gaseous Ru(cod)(CO), name: carbonyl(1,5-cyclooctadiene)ruthenium / ωB97M-V//ωB97X-D3(BJ) / Ru 4d share of the extra electron's orbital in the relaxed anion: 46 % / C 2p share of the extra electron's orbital in the relaxed anion: 36 % / O 2p share of the extra electron's orbital in the relaxed anion: 5 % / share of the extra electron's orbital in the relaxed anion that lies outside the free atoms' occupied shells: 6 % / root-mean-square radius of the extra electron's orbital in the relaxed anion: 1.9 Å
clean hexagonal La2O3(0001), surface O atom (bonded to 2 La, and to Hf of the adsorbate; 1.1 Å above the adsorbate-free surface's top heavy atom) beside the adsorbed product of the step Hf(NMe2)4 → Hf(NMe2)3* + NMe2*, coverage = 0.83/nm2 / PBEsol ΔSCF on r2SCAN+rVV10 geometries (remark: its lab check passed, but had no case like this; the substrate's O line converged slowly; the product may have lower forms; a little less sure, as it converged slowly) / core-level O 1s binding-energy shift (relative to the substrate's own line): 0.11 eV
Mo(NtBu)2(NMe2)2 adsorbed on bare Cu2O(111), adsorbed as the whole molecule, 0.81 per square nanometre / rev-vdW-DF2//r2SCAN+rVV10 (remark: not checked against measurements) / adsorption energy (negative if bound): -2.91 eV
gas-phase dissociation SnH3Et⁻ → SnH2Et⁻ + H / ωB97M-V//ωB97X-D3(BJ) (remark: not checked against measurements; the ion is at best metastable) / dissociation energy at 0 K: 0.87 eV
a-InGaZnO4 (cooling rate 270 K/ps), O atom (bonded to 1 In, 1 Ga and 2 Zn; 2.95 Å from the defect) at interstitial H (charge -1; as a hydroxyl; nearest metals Zn at 2.4 Å, Zn at 2.4 Å, In at 2.5 Å, Ga at 2.6 Å and In at 2.6 Å) / LAK on r2SCAN geometries (remark: such values missed their lab check; a learned potential made the glass; metals trap two of the electrons, and in HSE06 such forms are almost never as stable as charge +1) / quadrupole coupling C_Q of ¹⁷O: -2.26 MHz
Σ11 (113)[1-10] symmetric tilt grain boundary in bcc Ta / PBEsol + SOC + Landauer transport (remark: the same calculation in r2SCAN missed its lab check) / specific resistance: 0.712 fΩ m² / mean electron reflection probability: 55.9 % / Landauer conductance per area: 0.7855 ×10¹⁵ S/m²
interstitial fluorine in amorphous indium gallium zinc oxide (In:Ga:Zn = 1:3:6), mean over 3 sites with 1 In + 2 Zn around the defect's anion, Fermi level at the conduction band minimum, against ½F2 / hybrid DFT (HSE06) (remark: a learned potential made the glass; not checked against measurements) / formation energy (charge -1): -3.34 eV
the reaction WBr5* + SiH3* → WBr4* + SiH3Br* on W(110) / rev-vdW-DF2 (remark: this method puts whole depositions too far uphill) / reaction energy (each species adsorbed separately): -0.10 eV